First-principles data

Task: estimate the r2SCAN result for MnW5Si2 (space group P-4m2) (remark: doubtful: a missing or small moment may come from starting with too little spin, or none).
Answer: energy relative to the composition-weighted average of Mn3Si and W3Si in their Pm-3n forms 53.09 meV/atom

Q: What does r2SCAN give for Mn2WSi (space group Ama2) (remark: doubtful: a missing or small moment may come from starting with too little spin, or none)?
A: The energy relative to the composition-weighted average of Mn3Si and W3Si in their Pm-3n forms is 103.7 meV/atom.